r2SCAN+rVV10 gives a single Rh adatom on bare θ-TaN(0001), ending in Ta (unreacted with the surface) (remark: this method missed its lab check; the program warned about an electronic state; the slab's magnetism may be an artefact) an E_b = E_slab + E_atom − E_slab+atom of 6.75 eV. HSE06+D3(BJ)//r2SCAN+rVV10 gives a single Mo adatom on α-cristobalite SiO2(101) with 4.9 Si-H per nm² (no chemical reaction with the support) (remark: the same calculation in r2SCAN+rVV10 missed its lab check; rests on an intact structure that is metastable against reacting with the surface) an E_b = E_slab + E_atom − E_slab+atom of 0.38 eV. r2SCAN+rVV10 gives a single Ir adatom on Si(100)-(2×1), with one NH2 and one H on each dimer, and every NH2 on the same side of the row (reacted surface configurations included) (remark: this method missed its lab check; an atom lies within the surface; it reacts with the surface, and a lower structure may well be missing) an E_b = E_slab + E_atom − E_slab+atom of 6.15 eV. PBEsol gives a single W adatom on monolayer WSe2 (unreacted with the surface) (remark: the same calculation in r2SCAN+rVV10 missed its lab check; rests on an intact structure that is metastable against reacting with the surface) an E_b = E_slab + E_atom − E_slab+atom of 1.54 eV. r2SCAN+rVV10 gives a single Mo atom adsorbed on Ir(111) (no chemical reaction with the support) (remark: this method missed its lab check) an E_b = E_slab + E_atom − E_slab+atom of 4.83 eV. PBEsol gives a single Pd adatom on one-layer MoS2 (no chemical reaction with the support) (remark: the same calculation in r2SCAN+rVV10 missed its lab check) an E_b = E_slab + E_atom − E_slab+atom of 2.78 eV. r2SCAN+rVV10 gives Pd/WC(0001) (W-terminated, clean), single adatom (no chemical reaction with the support) (remark: this method missed its lab check) an E_b = E_slab + E_atom − E_slab+atom of 4.87 eV. PBEsol gives Co/TiN(111) (Ti-terminated, clean), single adatom (no chemical reaction with the support) (remark: the same calculation in r2SCAN+rVV10 missed its lab check; includes a change of the slab's own moment; the program warned about an electronic state; the slab's magnetism may be an artefact) an E_b = E_slab + E_atom − E_slab+atom of 5.19 eV. rev-vdW-DF2 gives a single Al adatom on monolayer h-BN (no chemical reaction with the support) (remark: the same calculation in r2SCAN+rVV10 missed its lab check) an E_b = E_slab + E_atom − E_slab+atom of 0.32 eV. HSE06+D3(BJ)//r2SCAN+rVV10 predicts that an adsorbed Ni monomer on clean α-Al2O3(0001) (no chemical reaction with the support) (remark: the same calculation in r2SCAN+rVV10 missed its lab check) has an E_b = E_slab + E_atom − E_slab+atom of 1.75 eV. RPBE predicts that a single Sn atom adsorbed on Co(0001) (no chemical reaction with the support) (remark: the same calculation in r2SCAN+rVV10 missed its lab check) has an E_b = E_slab + E_atom − E_slab+atom of 3.38 eV. r2SCAN+rVV10 gives a single Cu adatom on bare MgO(100) (unreacted with the surface) (remark: this method missed its lab check) an E_b = E_slab + E_atom − E_slab+atom of 1.36 eV.